First-principles data

rev-vdW-DF2 run on Pb2PtRhTi2 [#187] finished: DOS near EF (about ±0.2 eV) = 0.789 states/eV per atom
GGA-PBEsol run on NiB4 [R-3m], -1% biaxial strain in the (0001) plane finished: lowest zone-center optical phonon frequency (negative if imaginary) = 295.9 cm^-1
r²SCAN+SOC run on Cu2HgSrAs2 [#164] finished: average volume per atom = 20 Å³/atom
GAM run on Ga2PN [#123] (remark: doubtful: the cell and its end members may not have kept one structure) finished: ΔH_mix relative to GaN (Fm-3m) and GaP (Fm-3m) = 287.5 meV per atom